DFT results

According to hybrid DFT (HSE06), BaRh3B2 (space group P6/mmm) (-1% biaxial strain in the (0001) plane) (remark: without LO-TO splitting) has a maximum zone-center phonon frequency (no LO-TO splitting) of 578 cm^-1. According to optB88-vdW, Ga1 Hf1 In1 Zr1 (space group P4mm) has a density of states within about 0.2 eV of the Fermi energy of 0.682 states/eV per atom and an average Fermi velocity of 4.200 10⁵ m/s. According to SevenNet-l3i5 (machine-learned potential), Al1 Ca4 Ga3 O10 (space group Fmm2) has a polycrystalline transverse sound velocity of 3.688 km/s and a Debye temperature Θ$_D$ from the average sound velocity of 527.7 K. At the LDA (VWN) level, Ag2 Ni1 (space group I4/mmm) (remark: doubtful: the average over energy may be far from the value at the Fermi level itself, and can even change the other way) shows a density of states within about 0.2 eV of the Fermi energy of 0.758 states/eV per atom and an average Fermi velocity of 4.043 10⁵ m/s. According to hybrid DFT (HSE06), La2Pd2GeAs (space group P-6m2) has a density of states within about 0.2 eV of the Fermi energy of 0.421 states/eV per atom. At the hybrid DFT (HSE06) level, In2AlSb3 (space group P3m1) (on the lattice of In2GaSb3) shows a computed electronic band gap of 0.82 eV. At the DFT (PBEsol) level, SrNb2O6 (space group C2/m) shows a K$_0$ of 95 GPa. According to DFT (PBEsol), Cu1 Nb1 Pt2 (space group P4/mmm) has a density of states within about 0.2 eV of the Fermi energy of 1.221 states/eV per atom, an average Fermi velocity of 2.755 10⁵ m/s, a single-crystal elastic constant C11 of 302.1 GPa, a single-crystal elastic constant C12 of 232.3 GPa, a single-crystal elastic constant C13 of 185.9 GPa and a single-crystal elastic constant C33 of 376.7 GPa. According to DFT (PBEsol), Ga2 Mg1 Rh2 Zn1 (space group P-3m1) has an electron-phonon resistivity at 300 K of 20.4 μΩ cm. At the DFT (PBEsol) level, WVTiC3 (space group P-6) shows a net spin moment of 0.03 Bohr magnetons per atom. At the hybrid DFT (HSE06) level, W3MoN4 (space group P3m1) (remark: doubtful: it includes the strain energy of another functional's geometry) shows an enthalpy of formation of 0.04 eV/atom. According to DFT (PBEsol), La1 O4 W1 (space group Cmmm) (remark: doubtful: a missing or small moment may come from starting with too little spin, or none) has a density of states within about 0.2 eV of the Fermi energy of 0.384 states/eV per atom. According to MN12-SX, InGa2 (space group Fd-3m) has a density of states within about 0.2 eV of the Fermi energy of 0.386 states/eV per atom. At the DFT (PBEsol) level, La3 S8 Y1 (space group P1) shows a cell volume per atom of 24.3 Å^3/atom. At the PET-OMat-S (machine-learned potential) level, Sc2NiZn3 (space group R-3m) (remark: without LO-TO splitting) shows a maximum zone-center phonon frequency (no LO-TO splitting) of 270 cm^-1. At the DFT (PBEsol) level, Hg1 S3 Te1 Zn3 (space group R3m) (+1.6% uniaxial strain parallel to [1-100]) shows a cell volume per atom of 22.6 Å^3/atom.